Calculated properties

At the r2SCAN level, Mg4La3Ca (Pmmm, No. 47) shows a bulk modulus of 32 GPa. According to r2SCAN, Ta3C2P (P63/mmc, No. 194) has a bulk modulus of 286 GPa. At the r2SCAN level, Al4NiCoSc2 (Amm2, No. 38) shows a bulk modulus of 114 GPa. At the r2SCAN level, Pt7SrBa2B2 (R-3m, No. 166) shows a bulk modulus of 128 GPa. At the r2SCAN+rVV10 level, CaBaAs2 (P-62m, No. 189) shows a bulk modulus of 44 GPa. At the r2SCAN level, Cu2AuSiSe4 (I-42m) shows a bulk modulus of 73 GPa. According to r2SCAN, Al3NiNb3Ge2 (P-62m, No. 189) has a bulk modulus of 169 GPa. At the r2SCAN level, V6WRu5 (Cmmm) shows a bulk modulus of 256 GPa. At the r2SCAN level, RhNiNb (Amm2, No. 38) shows a bulk modulus of 230 GPa. According to r2SCAN, Ga2Ir5La2 (R-3m, No. 166) has a bulk modulus of 185 GPa. At the r2SCAN level, Mn2Ta3 (P4/mmm, No. 123) shows a bulk modulus of 241 GPa. At the r2SCAN level, MoPt7 (I4/mmm) shows a bulk modulus of 272 GPa. At the r2SCAN level, Rh3Zr4Ge (Pm, No. 6) shows a bulk modulus of 153 GPa. According to r2SCAN, PdIr4Sc5 (P4/mmm, No. 123) has a bulk modulus of 163 GPa. According to r2SCAN, MnCoIrGe (F-43m) has a bulk modulus of 216 GPa. According to r2SCAN, Nb4BaO6 (P4/mmm, No. 123) has a bulk modulus of 203 GPa. At the r2SCAN level, Sc4MgIr2Ga (R-3m) shows a bulk modulus of 118 GPa. At the r2SCAN level, PtLa4O7 (C2/m, No. 12) shows a bulk modulus of 128 GPa. At the r2SCAN level, AuPtLa (C2/m, No. 12) shows a bulk modulus of 102 GPa. According to r2SCAN, Ni3Sr (R-3m, No. 166) has a bulk modulus of 77 GPa. According to r2SCAN, Pt6TiMg (P4/mmm, No. 123) has a bulk modulus of 231 GPa. According to r2SCAN+rVV10, TaAg3Te2Se2 (Cmm2, No. 35) has a bulk modulus of 24 GPa. At the r2SCAN level, CuYOSe (P4/nmm, No. 129) shows a bulk modulus of 91 GPa. At the r2SCAN level, Ir5NbTa4 (P4/mmm, No. 123) shows a bulk modulus of 291 GPa.